HSE06 on r²SCAN geometries run on InGaZnO4 (R3m) with Se on 11.1% of the Ga sites (1.4×10²¹ cm⁻³), crystal with Ga and Zn in separate layers, periodic array of neutral dopants, at the undoped r2SCAN lattice, site symmetry m, no spin-orbit coupling (remark: not checked against measurements; another form is close in energy, and other methods may prefer it) finished: share of the conduction band edge on Se = 2.8 %, spin splitting of the conduction band edge (minority minus majority) = 0.022 eV